Calculated properties

At the r2SCAN level, LiO3RaY (Cmcm) shows an enthalpy of formation of -2.99 eV atom⁻¹.
At the r²SCAN+rVV10 level, Y3CTe2 (C2/c) shows an optical dielectric constant (real part, 633 nm) of 11 and an imaginary part of the relative permittivity at 633 nm of 3.4.
According to r²SCAN+rVV10, SrLa5Te8 (I-4) has a NN La–Te separation of 3.25 Å and a NN Sr–Te separation of 3.29 Å.
At the r2SCAN level, K2Co3Se4 (Fmmm) shows an effective mass of electrons of 1.90 mₑ.
At the r2SCAN level, Y6Au2S (P21/c) shows a NN Y–S separation of 2.71 Å and a NN Y–Au separation of 2.93 Å.
According to HSE06, Br6Na2TlY (R3) has a calculated VBM–CBM gap of 4.79 eV.
According to r2SCAN, La4PdSn3 (Pmm2) has a NN Pd–Sn separation of 2.92 Å, a nearest-neighbour Sn–Sn distance of 3.06 Å, a NN La–Pd separation of 3.16 Å and a NN La–Sn separation of 3.29 Å.
According to r2SCAN, B2CRh2Th (I4/mmm) (remark: metallic, and in good metals electrons carry most of the heat) has a Wiedemann–Franz estimate of κe at T = 300 K of 55 W m-1 K-1, a K/μ of 3.20, a longitudinal sound velocity of 5.63 km/s, a sound velocity vT (shear mode) of 2.65 km/s, a mean sound speed of 2.98 km/s, a ΘD of 380 K and a κph,min of 1.1 W m-1 K-1.
According to r2SCAN, Ga3Ti4Zn (Fmmm) has a calculated VBM–CBM gap of 0.00 eV.
According to r²SCAN+U, La2Mn2O7 (Fd-3m) has a NN Mn–O separation of 1.96 Å and a NN La–O separation of 2.23 Å.
According to r2SCAN, Sr2AlNbO6 (Fm-3m) has a bulk modulus B of 184 GPa.
According to r²SCAN+rVV10, Au3MgSb4Sr2 (P-4m2) has a Sr 4d projected DOS at the Fermi level (states/eV per Sr atom) of 0.10, an Au 5d projected DOS at the Fermi level (states/eV per Au atom) of 0.042, a Sb 5s projected DOS at the Fermi level (states/eV per Sb atom) of 0.027 and a Sb 5p projected DOS at the Fermi level (states/eV per Sb atom) of 0.17.
According to HSE06, Cl6KTcTl (P-31c) has a calculated VBM–CBM gap of 2.82 eV.
According to r²SCAN+U shifted to the HSE06 gap, BaF7V2 (P2_1/c) has a n∞ of 2.13, an ε∞ of 4.55, an index of refraction at 589 nm of 1.21, a long-wavelength refractive-index anisotropy of 0.564, an optical birefringence at 589 nm of 0.472 and a threshold energy for direct absorption of 1 per micrometer of 1.01 eV.
At the r²SCAN+U level, Co3MgMnO8 (C2) shows an effective mass of electrons of 1.70 mₑ.
At the r2SCAN level, Au4CuGa3Y2 (P-4m2) shows a volume of 19.3 A^3/atom.